Calculated properties

## CsAgUTe$_{3}$ [#63], (010) surface plane, top layer half a layer of Cs, then 2 Te, from the bulk band edges
r2SCAN+rVV10 results
ionization potential: 2.80 eV

## La$_{2}$Cu$_{2}$O$_{5}$ [#55], (110) surface plane, top layer half a layer of O, then La, from the bulk band edges
DFT-r2SCAN results
ionization potential: 3.92 eV

## C$_{4}$H$_{4}$BrCsN$_{2}$O$_{3}$ [#14], (111) surface plane, top layer H, then OHBr, from the bulk band edges
r2SCAN+rVV10 results
ionization potential: 6.17 eV

## CaFe2O4-type CaGa$_{2}$O$_{4}$, (001) surface plane, top layer O, then O and 2 Ga, from the bulk band edges
DFT-HSE06 results
ionization potential: 6.28 eV

## CaNb$_{2}$O$_{6}$ [#12], (001) surface plane, top layer O, then Nb, O and O, from the bulk band edges
DFT-r2SCAN results
ionization potential: 6.83 eV

## Bi4In2S9 [P-3c1], (0001) surface, ending in In over 3 S, from the bulk band edges
r2SCAN+rVV10 results
ionization potential: 6.41 eV

## HgCN$_{2}$ [#14], (010) surface plane, top layer CN$_{2}$, then Hg, from the bulk band edges
r2SCAN+rVV10 results
ionization potential: 6.70 eV

## Tl$_{2}$TiF$_{6}$ [#164], (01$\bar{1}$1) surface plane, top layer 2 F, then F, from the bulk band edges
DFT-r2SCAN results
ionization potential: 8.26 eV

## La$_{3}$SiN$_{4}$F [#62], (010) surface plane, top layer La, then N, from the bulk band edges
DFT-HSE06 results
ionization potential: 2.73 eV

## Be4Te3Se [P-4m2], (100) surface, ending in Be2TeSe over Be2Te2, from the bulk band edges
DFT-r2SCAN results
ionization potential: 5.42 eV

## ZnSO$_{4}$ [#63], (111) surface plane, top layer half a layer of Zn, then O, from the bulk band edges
DFT-r2SCAN results
ionization potential: 8.25 eV

## MnFeSi$_{2}$O$_{6}$ [#15], (110) surface plane, top layer O, then Mn, from the bulk band edges
r2SCAN+U results
ionization potential: 6.19 eV

## Heusler Ru$_{2}$TiSi, (111) surface plane, top layer Ti, then Ru, from the bulk band edges
DFT-HSE06 results
ionization potential: 2.84 eV

## BiAsSe3 [R3m], (0001) surface, ending in Se over Bi, from the bulk band edges
r2SCAN+rVV10 results
ionization potential: 5.62 eV

## CsSbClF$_{3}$ [#121], (112) surface plane, top layer Cs, then 2 Cl, from the bulk band edges
DFT-HSE06 results
ionization potential: 6.05 eV

## Er$_{3}$CuSnS$_{7}$ [#173], (11$\bar{2}$0) surface plane, top layer Er, then Er and 3 S, from the bulk band edges
DFT-HSE06 results
remark: 4f levels left out
ionization potential: 4.89 eV